Task: estimate the r2SCAN result for orthorhombic AuInO (Cmme, orthorhombic) (pressure: 9 GPa).
Answer: longest distance from In to its first shell of neighbours 2.251 Å and change in volume -14.61 %

Task: estimate the PBEsol result for orthorhombic Sn2In2Au (Aea2, orthorhombic) ((001) in-plane biaxial strain of +1.5%) (remark: doubtful).
Answer: longest distance from In to its first shell of neighbours 3.481 Å